Computed values

Formula	Space group	System	Theory	Result
CoPt4Ni3	C2/m	neutral Ni vacancy (next to 2 Co, 4 Ni and 6 Pt), 24-atom cell	r2SCAN	average outward displacement of the defect's nearest neighbors -0.009 Å; largest displacement of a host atom 0.068 Å
Zn$_3$MgBa$_2$Si$_4$	P$\bar{4}$m2	In incorporated on the Zn sublattice (4-fold site), 1 in 12	PET-OMat-S (machine-learned potential)	energy of substitution 0.00 eV